First-principles data

With r2SCAN+U, we obtain for Mn2Fe5O12 (R-3) a net magnetization of 0.00 μ_B/atom.
Calculations on CuMnBr4 (P-1) with r2SCAN+U+rVV10 yield a net magnetization of 0.67 μ_B/atom.